| crystal | space group | theory | DOS at EF [per eV per atom] |
|---|---|---|---|
| orthorhombic CaAu4Si2 | Cmmm | r2SCAN meta-GGA | 0.37 |
| Y5MgRh4 | P4/mmm | r2SCAN meta-GGA | 0.55 |
| cubic Sc2NiAg | Fm-3m | r2SCAN meta-GGA | 0.74 |
| orthorhombic ordered MgIn1.5Ga0.5 | Pmm2 | r2SCAN meta-GGA | 0.42 |
| C15 NdPt2 | - | r2SCAN meta-GGA | 0.28 |
| Co3Pt5 | Cmmm | r2SCAN meta-GGA | 0.62 |
| BaMg2Si2 | I4/mmm | r2SCAN meta-GGA | 0.15 |
| cubic rhenium trioxide | - | r2SCAN meta-GGA | 0.21 |
| tetragonal Ca8MgN4 | I4/m | r2SCAN meta-GGA | 0.24 |
| tetragonal Y3CSb | P4/mbm | r2SCAN meta-GGA | 0.72 |
| orthorhombic Sr3NiAs2 | Pnma | r²SCAN+rVV10 | 0.077 |
| EuIr3Ge7 | R-3c | r2SCAN meta-GGA | 0.33 |